Calculated properties

[r2SCAN-D4//ωB97X-D3(BJ)] gaseous TaMe3, name: trimethyltantalum (remark: not checked against measurements; a ground state's spin is unsure): VIE = 6.32 eV, IP_ad = 6.05 eV, EA (vertical) = 0.06 eV, EA_ad = 0.20 eV, vertical photodetachment energy of the anion = 0.43 eV
[LDA on r2SCAN+rVV10 geometries] Zr_Nb at the 180° (112̄0) DW in R3c-LiNbO₃, the Y wall, charge -1, defect at (0, 0, 0) of the non-polar parent's rhombohedral cell, one defect per 82 Å² of wall (remark: not checked against measurements; uncorrected for its images' field, which can attract the wall): activation energy for the domain wall to step through the defect (easier direction) = 0.119 eV, barrier to the wall stepping through the defect in the less favorable direction = 0.119 eV, highest overall energy barrier for domain-wall motion past the defect in the easier direction = 0.187 eV, ΔE_barrier for the DW to pass the defect, overall, harder direction = 0.190 eV
[r²SCAN] Ni vacancy on Ni/Si-terminated fluorite NiSi2(331), ideal cut, lowest-energy termination (remark: this method missed its lab check on pure metals' adatoms; its lowest form is Si vacancy plus Si on Ni's site; a lower path may exist; this ideal face wouldn't be stable in equilibrium): migration energy along [1̄10] = 1.60 eV, TS energy along [1̄10] relative to the unreconstructed defect = 1.31 eV
[HSE06] F adatom defect in free-standing monolayer MoSe₂ (2H phase) (remark: such sites, shapes and spins missed their lab check): net magnetic moment from spin at q = +1 = 0.0 μ_B, F–Se bond length to the nearest neighbor (q = +1) = 1.75 angstrom, vertical height of F above the outermost atomic layer of the monolayer, charge state +1 = 1.50 angstrom, Bader charge on F (q = +1) = -0.61 e, net magnetic moment from spin at q = 0 = 1 μ_B, F–Se bond length to the nearest neighbor (q = 0) = 1.96 angstrom
[r²SCAN] hexagonal zirconium diboride (No. 191), Ru replacing Zr: QTAIM atomic charge q(Ru) = 0.20 e, μ(Ru) = 0.0 μ_B, V_rel = -5.1 Å^3, nearest Ru–B separation = 2.53 angstrom, nearest Ru–Zr separation = 3.15 angstrom
[r²SCAN] amorphous 10:1:1 indium-gallium-zinc oxide, In atom (bonded to 6 O; 3.92 Å from the defect) at interstitial H (charge -1; as H on metal; nearest metals In at 1.8 Å, In at 2.7 Å, In at 2.7 Å, In at 3.1 Å and In at 3.1 Å) (remark: not checked against measurements; a learned potential made the glass; usually not the lowest form at this charge; without the cell's charged background, about 0.2 eV higher per unit of positive charge; with the core hole its sign may differ): initial-state indium 1s core-electron binding energy minus its mean value in the film without defects = -0.07 eV, defect-induced initial-state shift in the In 1s binding energy of the same atom = -0.02 eV
[HSE06 ΔSCF on r2SCAN geometries] amorphous Ga₂O₃, Ga atom (with a share of the trapped electrons; neighbours O at 1.89, 1.92 and 2.08 Å; nearest metal Ga at 2.54 Å; 1.28 Å from the defect) at an O vacancy holding one H (charge -1; as H on metal; the missing O was bonded to 3 Ga; nearest metals Ga at 1.3 Å, Ga at 1.6 Å, Ga at 2.6 Å, Ga at 3.5 Å and Ga at 3.5 Å) (remark: not checked against measurements; a learned potential made the glass; metals trap two of the electrons, and in HSE06 such forms are almost never as stable as charge +1; without the cell's charged background, about 0.2 eV higher per unit of positive charge): Ga 2p binding energy relative to the average for gallium in the defect-free film = -0.42 eV
[PBE0-D3(BJ)] gas-phase reaction Zn(nBu)Cl → ZnCl + nBu (remark: the same calculation in ωB97M-V missed its lab check): bond dissociation enthalpy, ΔH_298 = 281.1 kJ mol⁻¹, entropy of reaction at 298 K and 1 bar = 170 J/(mol K)